Calculated properties

Formula; Symmetry; Case; Theory; Photon energy of the first bright exciton, with its try's spin-orbit shift [eV]
alpha-quartz GeO2; P3121; -; derived from HSE06, and from the Bethe-Salpeter equation (on r2SCAN's bands, from G0W0's gap), with any spin-orbit correction; 6.05
geikielite (MgTiO3); R-3; -; derived from HSE06, and from the Bethe-Salpeter equation (on r2SCAN's bands, from G0W0's gap), with any spin-orbit correction; 4.89
orthorhombic zinc chromate(VI); Cmcm, No. 63; -; derived from the Bethe-Salpeter equation (on r2SCAN's bands, from G0W0's gap), with any spin-orbit correction; 3.20
ZrO2; Pca21; -; derived from HSE06, and from the Bethe-Salpeter equation (on r2SCAN's bands, from G0W0's gap), with any spin-orbit correction; 5.43
rhombohedral BrF₂Nd; R-3m, No. 166; -; derived from HSE06, and from the Bethe-Salpeter equation (on r2SCAN's bands, from G0W0's gap), with any spin-orbit correction; 6.90
cubic Cs₂I₆NaSc; Fm-3m, No. 225; -; derived from HSE06, and from the Bethe-Salpeter equation (on r2SCAN's bands, from G0W0's gap), with any spin-orbit correction; 3.69
rhombohedral Al₂BiNdO₆; R3, No. 146; gap: G0W0; derived from HSE06, and from the Bethe-Salpeter equation (on r2SCAN's bands, from G0W0's gap), with any spin-orbit correction; 4.18
MgZnSnO4; P4122; gap: G0W0; derived from HSE06, and from the Bethe-Salpeter equation (on r2SCAN's bands, from G0W0's gap), with any spin-orbit correction; 4.66